fluorinated alpha-Al₂O₃(0001), 10.2 F/nm², reaction Al(NMe2)* + F* + HNMe2(g) → Al(NMe2)2* + HF(g) at a top Al atom (originally bonded to 3 F and 3 O), for a reconstructed variant of the surface, lateral cell area 1.37 nm² by RPBE//r2SCAN+rVV10 (remark: not checked against measurements; the starting site has a lower form; the surface has many rebuilt forms, and lower ones may exist) -> energy of reaction for ligand uptake 1.11 eV
otherwise H-terminated Si(110), reaction SiH3CH3(g) → SiH2CH3* + H* (dissociative adsorption) at two bonded surface atoms (bare Si and bare Si), 1.25 nm² surface cell by HSE06-D3(BJ)//r2SCAN+rVV10 with a ωB97M-V cluster correction (remark: r2SCAN+rVV10 missed its lab check on barriers) -> activation barrier relative to the adsorbed state 0.48 eV, apparent barrier referenced to separated reactants -0.07 eV, backward reaction barrier 2.34 eV, overall reaction barrier, maximum energy rise from any state to a subsequent state 0.48 eV
scission of surface-bound CH₃C(N)NCO into surface-bound CH₃CN and NCO on Cu(111) by harmonic transition-state theory on optB88-vdW//rev-vdW-DF2 (remark: the same calculation in rev-vdW-DF2 missed its lab check on barriers) -> 200 °C forward rate constant, log10(k/s⁻¹) 8.0, 300 °C forward rate constant, log10(k/s⁻¹) 8.9, 400 °C forward rate constant, log10(k/s⁻¹) 9.6, common logarithm of the rate constant of the back reaction in s⁻¹ per site, at 300 °C and unit coverages 5.7
anatase TiO₂ with beryllium replacing 1 of the titanium atoms and 1 beryllium interstitial in every 8 formula units, lowest-energy configuration found, zero stress, space group P1, axes of the ideal anatase cell with a ≤ b by PBEsol (remark: the same calculation in PBEsol on the r2SCAN+rVV10 structure missed its lab check) -> ion-clamped dielectric constant in the a direction 6.15, high-frequency dielectric constant along b 6.37, ε∞ (E ∥ c) 5.53
single Ru adatom on a 2-ML pseudomorphic Rh film on Ru(0001) by transition-state theory on RPBE with PBEsol's prefactor (remark: not checked against measurements; functionals disagree on its spin; the added element's arrangement is assumed) -> hop frequency per pathway in the easiest direction at 25 °C 1.7e+07 s⁻¹, hop frequency per pathway in the easiest direction at 100 °C 2.1e+08 s⁻¹, hop frequency per pathway in the easiest direction at 250 °C 3.5e+09 s⁻¹, hop frequency per pathway in the easiest direction at 400 °C 1.7e+10 s⁻¹
AlMe3 adsorbed on bare TiN(111), ending in Ti, coverage 1.08 per nm², intact by rev-vdW-DF2 (remark: the same calculation in r2SCAN+rVV10 missed its lab check; may include a change of the slab's magnetic state; at best metastable, as a reacted form is lower in r2SCAN+rVV10) -> E_ads (vs. ½ Al2Me6) -2.54 eV
a-HfO₂ with an OH site density of 6.7 sites/nm², reaction O-H* + Hf(MeCp)2Me2 → O-Hf(MeCp)2Me* + CH4 (Hf(MeCp)2Me2 = dimethylbis(methylcyclopentadienyl)hafnium) at a full inhibitor layer of butanethiol (bound by BuSH + OH* → C4H9S* + H2O; 3.3 per nm²), less one molecule per cell,, 1.19 nm² surface unit cell, gas-phase pressure of 10 Pa by transition-state theory on ωB97M-V//r2SCAN+rVV10 (remark: not checked against measurements; one patch of a glass that a learned potential made; with estimated vibrations) -> Arrhenius activation energy referenced to the adsorbed state at 250 °C 0.40 eV, log10 of the rate constant from the adsorbed state in s⁻¹ at 250 °C 7.9, base-10 logarithm of the reverse rate coefficient in s⁻¹ at 250 °C -11.8, log10(k_des/s⁻¹) of the gaseous product at 250 °C 12.7, log10 of the reaction probability at 250 °C -1.8
an O vacancy with added N near the interface of amorphous Al2O3 on amorphous In3GaZn2O8, 6.7 Å into the amorphous In3GaZn2O8 from interface 2 by r2SCAN (remark: one site in one model; a metastable level in HSE06; the glass itself may hold the carrier; includes a wider rearrangement of the stack; the same calculation in HSE06 missed its lab check) -> (+3/+2) charge transition level above the a-In₃GaZn₂O₈ VBM 0.49 eV, (+2/+1) charge transition level above the a-In₃GaZn₂O₈ VBM 0.82 eV
reaction CH₂CCH₂* → CH₂C* + CH₂* on Si-terminated IrSi(011) (axes b < a < c) by harmonic transition-state theory on RPBE//rev-vdW-DF2 -> 200 °C forward rate constant, log10(k/s⁻¹) 3.6, 300 °C forward rate constant, log10(k/s⁻¹) 5.2, 400 °C forward rate constant, log10(k/s⁻¹) 6.4, common logarithm of the rate constant of the back reaction in s⁻¹ per site, at 300 °C and unit coverages 7.3, log10 of the fraction of gas-phase collisions with the surface that lead to reaction at 300 °C -5.6
normal near-interfacial Si-Si bond (O added) in SiO₂-on-Si(001) model 3, at a depth of 1.6 Å in the Si from interface 1 by r2SCAN (remark: one site in one model; shallow levels aren't counted) -> stable charge state throughout the Si band gap 0.00 e
beta-ZrF₄ (1̄11), reaction Zr* + F* + HNMe2(g) → Zr(NMe2)* + HF(g) at a top Zr atom (originally bonded to 6 F), 1.80 nm² surface cell by HSE06-D3(BJ)//r2SCAN+rVV10 (remark: not checked against measurements) -> energy of reaction for ligand uptake 0.73 eV
SrHfO₃ (perovskite, 8 f.u.) with Al-for-Hf substitution (×1) and interstitial H (×1), stress-free P1 cell, most stable ordering found, pseudocubic frame with a ≤ b ≤ c by PBEsol (remark: not checked against measurements; includes local shifts around the defects) -> mean Hf polar displacement ⟨ua⟩ 0.006 angstrom, mean polar off-centring of hafnium along the b axis 0.002 angstrom, site-averaged Hf polar displacement δc 0.005 angstrom
clean NiAl(110), surface Al atom (bonded to 6 Ni and 2 Al, and to Cl of the adsorbate; 0.2 Å above the adsorbate-free surface's top heavy atom; one of 2 alike) beside intact adsorbed GaCl3, surface coverage 1.08 nm⁻² by RPBE ΔSCF on r2SCAN+rVV10 geometries (remark: its lab check passed, but had no case like this; its calibration, in a metal, may not carry over; at best metastable, as a reacted form is lower) -> Al 2p3/2 core-level binding energy (CLBE, Fermi-level reference, aligned to one measured peak) 72.96 eV
hydrogen-covered Si(001)-(2×1) surface, apart from the reaction site, with one antimony atom directly underneath that site, reaction B2H6(g) → BH3* + BH3(g) (dissociative adsorption) at the two atoms of one dimer (bare Si and bare Si), 2.36 nm² surface cell by RPBE//r2SCAN+rVV10 (remark: r2SCAN+rVV10 missed its lab check on barriers; the products lie above the transition state; the saddle covers only part of the step) -> activation barrier relative to the adsorbed state 0.82 eV, apparent barrier referenced to separated reactants 0.99 eV, overall kinetic barrier for reaction and desorption (largest cumulative climb between any state and a later one) 1.13 eV
gallium nitride, Nb replacing Ga by HSE06 -> r_min(Nb–N), charge state q = +2 1.94 angstrom, distance of the Nb atom from the lattice site, charge +2 0.04 angstrom, r_min(Nb–N), charge state q = +1 1.97 angstrom, distance of the Nb atom from the lattice site, charge +1 0.11 angstrom, r_min(Nb–N), charge state q = 0 2.04 angstrom, distance of the Nb atom from the lattice site, charge 0 0.17 angstrom
non-crystalline In–Ga–Zn oxide with [In]:[Ga]:[Zn] = 2:2:1, O atom (bonded to 2 In and 1 Ga at 1.88 to 2.06 Å), undefected host, quenched structure no. 5 by HSE06 on r2SCAN geometries (remark: such values missed their lab check; a learned potential made the glass) -> oxygen-17 quadrupolar coupling C_Q 5.88 MHz
β-Ga2O3 [C2/m], C on O's site next to interstitial H, in its lowest form at each charge by DD-r2SCAN (remark: not checked against measurements) -> Ω_rel for q = +1 with EF at the valence-band maximum 8.4 Å³, trace of the relaxation volume tensor for q = +1, EF at the CBM 15.6 Å³, slope of defect formation energy vs. (001) biaxial tensile strain, charge state +1, Fermi level at VBM -285 meV/%, slope of defect formation energy vs. tensile strain, uniaxial stress along [100], charge +1, Fermi level at the valence band edge -123 meV/%
Ag_Al defect 2.5 Å beneath the Al/Sc-terminated (111) surface of Al₃Sc by RPBE on rescaled rev-vdW-DF2 geometries (remark: the same calculation in rev-vdW-DF2 missed its lab check on pure metals) -> substitutional energy of Ag at the Al site (μ_Ag and μ_Al from the pure solids) 0.46 eV, impurity segregation energy, E(this site) − E(same site type 4.9 Å deep) 0.15 eV
a 6-atom Rh cluster on Rh(111), unreacted with the surface by PBEsol (remark: the same calculation in r2SCAN+rVV10 missed its lab check; its magnetic state differs between methods) -> energy of the heaped or upright form less the flat-lying form 1.16 eV
gas-phase reaction Ti(OH)3 → Ti(OH)2 + OH by ωB97M-V//PBE0-D3(BJ) (remark: not checked against measurements) -> bond strength as the dissociation enthalpy at T = 298 K 490.8 kJ/mol, ΔG (298 K, 1 bar) 451 kJ/mol, ΔG (500 K, 1 bar) 424 kJ/mol, ΔG (700 K, 1 bar) 399 kJ/mol
c-boron arsenide, C replacing As by r2SCAN -> Q_Bader(C), q = -1 -1.89 e
polar orthorhombic Hf₀.₅Zr₀.₅O₂ (space group 29) with a cation-site Ce fraction of 6.25%, (001) growth plane, -3% biaxial strain, disorder represented by a single quasi-random Hf₁₅Zr₁₅Ce₂O₆₄ supercell by r2SCAN+rVV10 (remark: not checked against measurements) -> lattice constant a 5.112 angstrom, lattice constant b 4.915 angstrom, c-axis length 5.201 angstrom
gas-phase dissociative ionization e⁻ + GaMe(SMe) → GaMe⁺ + SMe + 2 e⁻ by B2GP-PLYP-D3(BJ)//ωB97X-D3(BJ) (remark: not checked against measurements) -> 0 K thermochemical threshold energy 9.61 eV
half-reaction [Au(OH)₄]⁻(aq) + 2 H⁺(aq) + 2 e⁻ → [Au(OH)₂]⁻(aq) + 2 H₂O by ωB97M-V/C-PCM//B3LYP-D4 with no outer waters (remark: the same calculation in ωB97M-V/SMD missed its lab check) -> E° vs SHE 1.20 V